Calculated properties

Formula	Space group	System	Functional	¹³C Fermi contact term a [MHz]	b(¹³C) (where A∥ = a + 2b) [MHz]	net spin within the atom's Voronoi cell [electrons]
3C-SiC	F-43m	Au on Si's site, 3C polytype, charge -2, spin 1/2, about Cs symmetry, nucleus: C with 3 Si at 1.82 to 1.84 Å and 1 Au at 2.14 Å, with the most spin	DD-PBE0 on HSE06 geometries	31.0	27.2	0.282